Simulation summary

Ta3In (space group P4/mmm) by r²SCAN+D3(BJ) => average DOS within approximately ±0.2 eV of the Fermi level 0.524 states/eV per atom, average Fermi velocity 4.027 10⁵ m/s
In3 Zn2 (space group P4/mbm, no. 127), (100) face, film 7.2 angstroms in thickness by vdW-DF3-opt2 => E_vac − EF 4.3 eV
Nb1 Si4 Ti2 V1 (space group Pmmm, no. 47) by rMS-RPBEl => average DOS within approximately ±0.4 eV of the Fermi level 0.543 states/eV per atom
S10 Sn4 Zr1, point defect Cl_S (site 2 of 5) in a sheet, 1 out of 20 by optB86b-vdW (remark: doubtful) => E_vac − EF 5.6 eV
Ag1 La3 Mg2 (space group P4/mmm, no. 123) by GGA-PBEsol => atomic volume 29 Å3/atom
Au1 Bi1 O6 Sr2 (space group C2/m, no. 12), point defect V_Au⁰, 50-atom supercell by HSE => computed widest gap in the density of states around EF 0.905 eV, computed ε(lowest unoccupied) − ε(highest occupied) 0.612 eV, cell spin magnetic moment 3 Bohr magnetons, largest single-site spin moment (m_max) 0.683 Bohr magnetons
orthorhombic SrNbO₃, (001) face, film 8.5 angstroms in thickness by r²SCAN => computed Eg 0.0 eV
Hf5 Se9 Te1 (space group P3m1, no. 156) by r²SCAN => average DOS within approximately ±0.4 eV of the Fermi level 0.153 states/eV per atom
As1 Ba1 Tl1 (space group P3m1, no. 156), (112̄0) face, film 9.2 angstroms in thickness by HSE => EA 2.5 eV
Ti6GeSi2 (space group P-62m) by rVV10 => computed Eg 0.0 eV
Mg5Sn2 (space group Ibam) by GGA-PBEsol => average DOS within approximately ±0.4 eV of the Fermi level 0.383 states/eV per atom, Hill shear modulus 12.01 GPa, E_VRH 33.02 GPa, Voigt-Reuss-Hill Poisson ratio ν_VRH 0.375, longitudinal wave velocity of the polycrystalline aggregate 4.022 km s⁻¹, speed of sound (shear waves, polycrystal) 1.801 km s⁻¹
Ni3 W1 (space group P6₃/mmc, no. 194) by MS-B86bl => average DOS within approximately ±0.2 eV of the Fermi level 0.947 states/eV per atom
LiC12 (space group P6/mmm), sheet, 1 layer by PET-OMat-S (machine-learned potential) (remark: doubtful: it includes the strain energy of another functional's geometry) => E_f -0.1 eV/atom
γ-yttrium disilicate (space group P2₁/c, no. 14), point defect Ge_Si, 1 out of 8 by r²SCAN => substitution energy 3.8 eV
N4 Ti2 V1 Zr1 (space group R3̄m, no. 166), (112̄0) face, film 6.0 angstroms in thickness by GGA-PBEsol => E_vac − EF 3.2 eV
Cr1 Ge2 (space group Pnma, no. 62), (001) face, film 8.2 angstroms in thickness by LDA => average DOS within approximately ±0.2 eV of the Fermi level 0.623 states/eV per atom, spin polarization near EF 2.97 %, largest single-site spin moment (m_max) 3.287 Bohr magnetons